Sc2SSe2 (Immm), +3% biaxial strain in the (001) plane
functional: vdW-DF-cx
calculated band gap: 0.67 eV

CoFCl (P21/m)
functional: r2SCAN
calculated band gap: 1.52 eV

IrRuO4 (P-421m), 2 + 2 superlattice
functional: LDA
electronic density of states near the Fermi level (within about 0.4 eV): 0.464 states/eV per atom

Al2PAs (P21/m)
functional: PET-OMAD-S (machine-learned potential)
K_0: 67 GPa

Rb₂MgCl₄ (I4/mmm, No. 139)
functional: PBEsol
static relative permittivity: 7.8

CaCdH₂O₂F₂ (Pm, No. 6)
functional: r²SCAN+D3(BJ)
remark: doubtful
directionally averaged hole effective mass (harmonic mean): 2.420 mₑ

Zn₂AsI (I4̄2d, No. 122)
functional: PBEsol
V/N: 26.6 Å³/atom

HgCd2SSe2 (P3m1)
functional: r²SCAN+D3(BJ)+SOC
V/N: 27.3 Å³/atom

CsZnInF₆ (P312, No. 149)
functional: PBEsol
remark: without LO-TO splitting
highest Γ-point phonon frequency: 466 cm⁻¹

Cd₃Hg₂S₅ (R3m, No. 160), -3% [0001] uniaxial strain, lateral dimensions fixed
functional: HSE06
lowest ω_opt(Γ) (< 0 if imaginary): 22.12 cm⁻¹

LaRuGe₂ (R3̄m, No. 166), using the LaNiGe₂ cell parameters
functional: PET-OMat-S (machine-learned potential)
remark: without LO-TO splitting
highest Γ-point phonon frequency: 247 cm⁻¹

Sr₂Fe₃O₅ (Cmmm, No. 65)
functional: BEEF-vdW
magnetization M: 1.02 μB per atom

Zr2PdPt3Al2 (P3m1)
functional: r²SCAN+SOC
electronic density of states near the Fermi level (within about 0.2 eV): 0.521 states/eV per atom

AgAlTeSe (I2₁2₁2₁, No. 24)
functional: HSE06
remark: doubtful: it includes the strain energy of another functional's geometry
enthalpy of mixing ΔH_mix from the I4̄2d end members AgAlTe₂ and AgAlSe₂: 14.47 meV atom⁻¹

TiFeNiAl (F4̄3m, No. 216)
functional: EAM (force field)
V/N: 13.9 Å³/atom

KNaCdSnS₄ (I4̄, No. 82)
functional: revPBE0+SOC
calculated band gap: 3.83 eV

SrCd₂O₃ (Immm, No. 71)
functional: r²SCAN+D4
remark: doubtful: it includes the strain energy of another functional's geometry
formation enthalpy: -1.81 eV per atom

PbHgSe₂ (R3m, No. 160)
functional: LDA
remark: doubtful: it includes the strain energy of another functional's geometry
formation enthalpy: -0.15 eV per atom

TaNi₂Al₃ (P4/mmm, No. 123)
functional: HSE06
electronic density of states near the Fermi level (within about 0.4 eV): 0.281 states/eV per atom

Al₅PSb₄ (R3m, No. 160)
functional: LAK
calculated band gap: 0.74 eV

Rb2NaRhI2Br4 (C2/m)
functional: PBEsol
formation enthalpy: -1.26 eV per atom

CaMg₂P₂ (P3̄m1, No. 164)
functional: LDA
remark: without LO-TO splitting
highest Γ-point phonon frequency: 336 cm⁻¹

MgHg₂Zn₂Se₅ (I4̄m2, No. 119)
functional: r2SCAN
lowest ω_opt(Γ) (< 0 if imaginary): 20.84 cm⁻¹
orientation-averaged phonon thermal conductivity at 300 K: 1.481 W m⁻¹ K⁻¹
lattice thermal conductivity perpendicular to the c axis at 300 K: 1.812 W m⁻¹ K⁻¹
isotropic average of the lattice thermal conductivity tensor at 300 K in the absence of isotopic disorder: 1.505 W m⁻¹ K⁻¹

FeSi₂ (Fm3̄m, No. 225)
functional: GW (G₀W₀@PBE)
electronic density of states near the Fermi level (within about 0.2 eV): 0.911 states/eV per atom
average Fermi velocity: 4.072 10⁵ m/s